r2SCAN run on Fr3Cs3H2F4 [C2/m] finished: a-axis lattice constant = 22.82 Å, lattice parameter b = 4.369 Å, c-axis length = 7.563 Å, crystal density = 5.347 g cm⁻³, average nearest-neighbor distance = 3.067 Å, ∠(a, c) of the conventional cell = 109.3 °
r2SCAN run on Al4AsB2Sb5 [P3m1] finished: a-axis lattice constant = 4.090 Å, c-axis length = 20.37 Å, crystal density = 4.575 g cm⁻³, average nearest-neighbor distance = 2.437 Å, distance from arsenic to the closest atom in its first coordination shell = 2.457 Å, longest As–neighbour distance in the first coordination sphere = 2.489 Å